First-principles data

1. Sr$_2$Ag$_5$Ga$_5$ in Pmmm: DFT (r2SCAN) interband ε2 (3 eV) 8.7, interband ε2 (5 eV) 4.7
2. K$_3$V$_2$Cl$_7$ in I4/mmm: hybrid DFT (HSE06) calculated band gap 4.02 eV
3. C13H15N3O8 in P-1: DFT (r2SCAN) r2SCAN gap without the coupling 3.22 eV
4. Ca$_4$Ag$_3$Au$_2$ in P$\bar{3}$m1: DFT (r2SCAN) reflectance (450 nm) 64 %, reflectance (550 nm) 60 %, reflectance (633 nm) 68 %, reflectance (650 nm) 69 %